r2SCAN+rVV10 shifted to the HSE06 gap run on orthorhombic chromium sulfur bromide (Pmmn, No. 59) finished: refractive index along the a axis at 589 nm = 2.84, index of refraction along b at a wavelength of 589 nm = 3.70, index of refraction for c-polarized light (589 nm) = 2.58
r2SCAN+rVV10 shifted to the HSE06 gap run on Cs3TaSe4 (Pnma) finished: refractive index along the a axis at 589 nm = 2.20, index of refraction along b at a wavelength of 589 nm = 2.22, index of refraction for c-polarized light (589 nm) = 2.21
r2SCAN+rVV10 shifted to the HSE06 gap run on monoclinic C17H19ClN2O3 (C2, No. 5) finished: refractive index for 589 nm light polarised at an angle of 40° to the a-axis = 1.56, index of refraction along b at a wavelength of 589 nm = 1.89, refractive index at 589 nm at 38° to the c axis = 2.18
r2SCAN shifted to the HSE06 gap run on monoclinic Lu2Mo4O15 (P21/c, No. 14) finished: refractive index at 589 nm at 45° to the c axis = 2.01, index of refraction along b at a wavelength of 589 nm = 2.08, refractive index for 589 nm light polarised at an angle of 30° to the a-axis = 2.08
r2SCAN+rVV10 shifted to the HSE06 gap run on monoclinic Cs3La2ScSe6 (C2/m, No. 12) finished: index of refraction at 589 nm for light polarized perpendicular to the ab-plane = 2.37, index of refraction along b at a wavelength of 589 nm = 2.50, refractive index along the a axis at 589 nm = 2.50
r2SCAN+rVV10 shifted to the HSE06 gap run on SrSn2O3 (Pcca) finished: refractive index along the a axis at 589 nm = 2.21, index of refraction along b at a wavelength of 589 nm = 2.01, index of refraction for c-polarized light (589 nm) = 2.13
r2SCAN+rVV10 shifted to the HSE06 gap run on orthorhombic ordered Rb0.5Li0.5NpSe2 (Cmcm, No. 63) finished: refractive index along the a axis at 589 nm = 2.28, index of refraction along b at a wavelength of 589 nm = 2.67, index of refraction for c-polarized light (589 nm) = 2.58
r2SCAN shifted to the HSE06 gap+SOC run on tetragonal CsKU2O7 (P4/mmm, No. 123) finished: ordinary index n_o at 589 nm (E ⊥ c) = 2.06, index of refraction for c-polarized light (589 nm) = 2.03
r2SCAN shifted to the HSE06 gap run on monoclinic CuGaTeS (Cc, No. 9) finished: refractive index for 589 nm light polarised at an angle of 45° to the a-axis = 3.35, index of refraction along b at a wavelength of 589 nm = 3.42, refractive index at 589 nm at 10° to the c axis = 3.50
r2SCAN+rVV10 shifted to the HSE06 gap run on trigonal (NH4)2ReF6 (P-3m1, No. 164) finished: ordinary index n_o at 589 nm (E ⊥ c) = 1.56, index of refraction for c-polarized light (589 nm) = 1.55
r2SCAN+U shifted to the HSE06 gap run on monoclinic TiV2O6 (C2/m, No. 12) finished: refractive index for 589 nm light polarised at an angle of 25° to the a-axis = 2.38, index of refraction along b at a wavelength of 589 nm = 2.47, refractive index at 589 nm at 22° to the c axis = 2.53
r2SCAN+rVV10 shifted to the HSE06 gap run on triclinic C16H15N2O3P (P-1, No. 2) finished: refractive index n at 44° from [010] (λ = 589 nm) = 1.62, refractive index n at 50° from [010] (λ = 589 nm) = 1.87, refractive index for 589 nm light polarised at an angle of 34° to the a-axis = 2.01
r2SCAN+rVV10 shifted to the HSE06 gap run on monoclinic Rb4AuHBr2 (P2/m, No. 10) finished: refractive index along a* (λ = 589 nm) = 1.78, index of refraction for c-polarized light (589 nm) = 1.79, index of refraction along b at a wavelength of 589 nm = 1.80
r2SCAN shifted to the HSE06 gap run on tetragonal ordered Cd0.5Zn0.5O (I-42d, No. 122) finished: ordinary index n_o at 589 nm (E ⊥ c) = 2.24, index of refraction for c-polarized light (589 nm) = 2.19
r2SCAN+U+rVV10 shifted to the HSE06 gap run on RbTl2TiCl6 (P-1) finished: refractive index for 589 nm light polarised at an angle of 40° to the a-axis = 1.89, refractive index at 589 nm at 8° to the c axis = 1.90, refractive index n at 29° from [010] (λ = 589 nm) = 1.92
r2SCAN shifted to the HSE06 gap run on monoclinic Ba2PbThO6 (P21/c, No. 14) finished: index of refraction along b at a wavelength of 589 nm = 2.10, refractive index at 589 nm nearly normal to the ab plane = 2.10, refractive index for 589 nm light polarised at an angle of 9° to the a-axis = 2.12